According to HSE, the manganese mercury chloride MnHgCl₂ in C2/m, #12 (remark: doubtful: it relaxed to a cell whose proportions differ from the given one's by over 8%) has a reciprocal of the direction-averaged inverse hole effective mass of 0.675 m₀, a polycrystalline shear modulus in the Voigt-Reuss-Hill approximation of 3.66 GPa, an isotropic Young's modulus in the Voigt–Reuss–Hill (VRH) scheme of 9.18 GPa, a largest on-site spin moment of 4.622 μ_B, a ν_VRH of 0.255 and a longitudinal sound speed in the polycrystalline material of 1.608 km/s. At the mBEEF level, HfYB4 in Pmmm shows a DOS within ~0.2 eV of E_F of 0.183 states/eV per atom. At the SevenNet-0 (machine-learned potential) level, AgRuAu₂ intermetallic in I4̄m2, #119 (remark: doubtful: it relaxed to a cell whose proportions differ from the given one's by over 8%) shows a formation enthalpy of 0.4 eV atom⁻¹. According to r²SCAN, RuWN in Imma has a density ρ of 14.15 g cm⁻³, a nearest-neighbor distance averaged over all atoms of 2.073 angstrom, a cell parameter a of 4.114 angstrom, a unit-cell edge length b of 4.236 angstrom, a c-axis lattice parameter of 8.055 angstrom and an average Ru-site bond length (3 nearest neighbors) of 2.113 angstrom. According to SevenNet-0 (machine-learned potential), ordered Sn₀.₂₅Ge₀.₁₂₅Si₀.₆₂₅ in P4̄2m, #111 has an incompressibility of 65 GPa. According to GW (G0W0 from r²SCAN), SrCa₂SSe₂ in Immm, #71 (-3.6% equibiaxial strain in (001)) has a computed band gap E_g of 3.4 eV. At the r²SCAN level, the yttrium scandium indium nitride YScInN₃ in Imm2, #44 (biaxially strained by -1.5% in the (001) plane, cell otherwise fixed) shows a nearest-neighbor distance averaged over all atoms of 2.282 angstrom, a shortest Y–neighbor distance in the first coordination shell of 2.331 angstrom and a longest Y–X distance (X = first-shell neighbor) of 2.377 angstrom. At the r²SCAN level, Fe₂CoMn₂Ni intermetallic in P4mm, #99 shows a volume per atom of 12 A^3/atom. At the GGA-PBEsol level, Ti₄BN₃ in Pm3̄m, #221 shows an intrinsic resistivity at 300 K of 23 uOhm cm. At the PET-OMat-S (machine-learned potential) level, LiZrPtTl in F-43m shows a formation enthalpy of -0.6 eV atom⁻¹. According to GGA-PBEsol, Co₃RuGeSi₃ in R3, #146 has a lowest optical phonon frequency at Γ (imaginary shown as negative) of 151.2 1/cm. At the mBEEF level, the niobium carbide Nb₂C in P3̄m1, #164 shows a DOS within ~0.4 eV of E_F of 0.436 states/eV per atom.